DFT results

Crystal	Symmetry	System	Method	Remark	Result
4H-silicon carbide	P63mc	Al-B pair (Al_Si–B_Si), in its lowest form at each charge	HSE	not checked against measurements	relaxation volume (charge 0) 0.0 Å³; slope of the formation energy with tensile biaxial strain in the (001) plane (charge 0) -2 meV/%; slope of the formation energy with tensile strain under uniaxial stress along [100] (charge 0, minimum over orientations) -3 meV/%; slope of the formation energy with tensile strain under uniaxial stress along [100] (charge 0, maximum over orientations) 0 meV/%
tetragonal germania	-	interstitial Ta atom (Ta_i), in the lowest form on its migration path	HSE	a rival form or path lies close; not checked against measurements	relaxation volume (charge +3, Fermi level at the valence band top) 32.5 Å³; relaxation volume (charge +3, Fermi level at the conduction band bottom) 57.8 Å³